| Formula | Symmetry | Functional | Remark | ΔHf [eV atom⁻¹] | measured |
|---|---|---|---|---|---|
| CoFe | Pnma | PBEsol | - | 0.09 | - |
| MnCu2B4 | Immm | HSE06 | doubtful: it includes the strain energy of another functional's geometry | 0.19 | - |
| BaSrMg2Zn2N4 | Amm2 | PET-MAD-S 1.6 (machine-learned potential) | - | -0.37 | - |
| BiTaSe4 | C2/m | RPA@r2SCAN | doubtful: it includes the strain energy of another functional's geometry | -0.56 | - |
| WPt4Cu3 | I4/mmm | PBEsol | - | -0.19 | - |
| Pb3As2O8 | C2/m | HSE06 | doubtful: it includes the strain energy of another functional's geometry | -1.32 | Pb3As2O8 (phase not stated): formation enthalpy = -1780.2 kJ/mol (single crystal, 298.15 K) |
| MgCdZnHgS4 | Pmm2 | PBEsol+D3(BJ) | - | -0.91 | - |
| HgAsP | P3m1 | r2SCAN | doubtful: it relaxed to a cell whose proportions differ from the given one's by over 8% | 0.04 | - |
| Ca3Sc2O6 | I4/mmm | LAK | doubtful: it includes the strain energy of another functional's geometry | -3.37 | - |
| NbIr2Co | P4/mmm | PBEsol | - | -0.48 | - |
| ScAlTa2O8 | P2 | WC | doubtful: it includes the strain energy of another functional's geometry | -3.10 | - |
| Ti2TaMoCu2 | P4mm | vdW-DF3-opt1 | - | -0.17 | - |
| PtZr2S3Se3 | R3 | LDA | - | -1.10 | - |
| Co2NiO3 | P-3m1 | PBEsol | not the ground state; doubtful | -0.56 | - |
| C26H16Se2 | P2_1/c | LDA | doubtful: it includes the strain energy of another functional's geometry | 0.06 | - |
| ordered ZnS0.25Se0.75 | Pmn2_1 | PET-MAD-S 1.6 (machine-learned potential) | - | -0.90 | - |